DFT results

crystal, symmetry, system, theory, remark, calculated E_gap [eV], observed
Al4P3As, R3m, pressure: 8 GPa, HSE, -, 1.8, -
SeS2, C2, +0.5% [010] uniaxial strain, rev-vdW-DF2, doubtful: it relaxed to a cell whose proportions differ from the given one's by over 8%, 1.3, -
Al5As2Sb3, I-4m2, +2% biaxial strain parallel to (001), MS0, -, 1.2, -
Ga4NP2As, Cm, -, HSE, -, 0.4, -
Cu2CdI4, I-42m, -, DSH, -, 3.8, -
PbGeSn2S3Se, Pm, -, GGA-PBEsol, -, 0.0, -
zincblende HgSe, -, -0.5% [111] uniaxial strain, r²SCAN+rVV10, -, 0.0, unstrained HgSe (F-43m): band gap = 0.0 eV (zero-gap material)
SnPtSeS2, C2/m, "under biaxial strain of -2.25% in the (010) plane, other dimensions fixed", rVV10, -, 0.8, -